Ag2CdSiSTe3 (space group Cm) by r2SCAN+D4 → average electron effective mass 0.12 m_0
ZrPtS4 (space group C2/m) by rVV10 → average electron effective mass 0.80 m_0
C8H4N2Se2 (space group No. 14) by LDA (remark: doubtful) → average electron effective mass 4.17 m_0
Hg2SnSiP4 (space group I-4) by MS2 → average electron effective mass 0.07 m_0
B2 barium sulfide, at 6 GPa by GGA-PBEsol → average electron effective mass 0.29 m_0
C10H12N2Te4 (space group P-1) by HSE06+D3(BJ) (remark: doubtful) → average electron effective mass 2.25 m_0
FePtSb6 (space group No. 12) by r²SCAN (remark: doubtful: the gap is so narrow that the bands may be inverted) → average electron effective mass 0.07 m_0
ZnInGaSe3Te (space group No. 1), uniaxially strained by -1.2% along [100] by HSE → average electron effective mass 0.16 m_0
C3I3As3 (space group R-3c), at 3 GPa by SOGGA → average electron effective mass 0.54 m_0
C6H14Cl2N2O2Zn (space group No. 2), at 6 GPa by r2SCAN+D3(BJ) → average electron effective mass 2.92 m_0
ZrTiNi2Si2 (space group No. 160) by OFR2 → average electron effective mass 0.84 m_0
C6H10INO2 (space group No. 2), at 2 GPa by r2SCAN+rVV10 (remark: doubtful) → average electron effective mass 2.94 m_0
SrTlAlSe4 (space group P4/nbm) by SG4 (remark: doubtful: the gap is so narrow that the bands may be inverted) → average electron effective mass 0.14 m_0
chalcopyrite CuGaS2 (space group I-42d) by GGA-PBEsol → average electron effective mass 0.13 m_0; vs lab value: electron mass 0.13 m_e (phase-shift-difference)
C5H13Cl3N2Cd (space group No. 4), with the lattice vectors of C5H13Cl3N2Zn by HSE06+D3 → average electron effective mass 1.24 m_0
BeCuGaS3 (space group No. 9), with the lattice vectors of BeCuGaSe3 by GGA-PBEsol → average electron effective mass 0.17 m_0
C2H6Zn (space group P21/c), at 4 GPa by TASK → average electron effective mass 0.86 m_0
K5H4Br (space group R-3m) by TPSS (remark: doubtful) → average electron effective mass 0.64 m_0
C2Cl3N (space group P21/c), at 1.5 GPa by HSE06+D3(BJ) → average electron effective mass 1.18 m_0
Cs2NaYbCl6 (space group Fm-3m), -2.4% biaxial strain in the (001) plane by rSCAN → average electron effective mass 1.19 m_0
SrCaTeO5 (space group No. 8) by GGA-PBEsol → average electron effective mass 0.60 m_0
MgCdZnPbS4 (space group I-4) by r²SCAN → average electron effective mass 0.56 m_0
LiCa2AgP2 (space group No. 187) by GGA-PBEsol → average electron effective mass 0.44 m_0
LiH4PCO3 (space group No. 14), uniaxially strained by +2.4% along [010] by rVV10 → average electron effective mass 0.60 m_0